{"compound": "(101) surface of α-cristobalite SiO2 with a single-silanol density of 4.9 nm⁻²", "system": "F atom (bonded to Al; accepting 2 H bonds from O) of intact adsorbed AlMe2F, coverage 0.61 per nm²", "method": "r²SCAN+rVV10", "bond length F-Al [Å]": 1.74, "shortest hydrogen-bond length from H to its acceptor (accepted from O) [Å]": 1.68, "height above the adsorbate-free surface's top heavy atom [Å]": 1.0}
{"compound": "non-crystalline Al2O3 carrying 7.2 fluorine atoms per nm² of surface", "system": "F atom (bonded to Al of the surface) of intact adsorbed ClF3, coverage 0.90 per nm²", "method": "r²SCAN+rVV10", "remark": "one small patch, and a learned potential made the glass; the surface is metastable, as it has a lower form; partly dissociated, with a bond stretched by over 18%; a bond of the surface opens", "bond length F-Al (to the surface) [Å]": 1.78, "height above the adsorbate-free surface's top heavy atom [Å]": 0.1}
{"compound": "bare AlN(10-10)", "system": "F atom (bonded to Al of the surface) of reacted CF2 (split into CF (on Al and N) and F (on Al)), coverage 1.08 per nm²", "method": "r²SCAN+rVV10", "remark": "other products may be lower", "bond length F-Al (to the surface) [Å]": 1.66, "height above the adsorbate-free surface's top heavy atom [Å]": 1.7}
{"compound": "bare, unpassivated (110) RuAl", "system": "F atom (bonded to Al and Ru of the surface) of reacted SF4 (split into FS (on Ru), F (on Al) and 2 × F (on Al and Ru)), coverage 1.00 per nm²", "method": "r²SCAN+rVV10", "remark": "other products may be lower", "bond length F-Al (to the surface) [Å]": 1.77, "bond length F-Ru (to the surface) [Å]": 2.32, "height above the adsorbate-free surface's top heavy atom [Å]": 1.4}